First-principles data

* F-exchanged OH,H-co-terminated Ge(100)-(2×1) (one OH and one H per dimer, every OH on the same side of the row) with 2.3 OH per nm² converted to F, removal of one surface atom as GeF2(g), surface unit cell of 1.28 nm²: HSE06//r2SCAN+rVV10 (remark: not checked against measurements; an upper bound) removal energy (at the easiest site found, with any ligands taken from the surface) 3.61 eV
* clean 4H-SiC(11-20) after uptake of 7.5 HBr/nm², removal of one surface atom as CBr4(g), surface unit cell of 1.07 nm²: rev-vdW-DF2//r2SCAN+rVV10 (remark: not checked against measurements; an upper bound) removal energy (at the easiest site found, with any ligands taken from the surface) 10.21 eV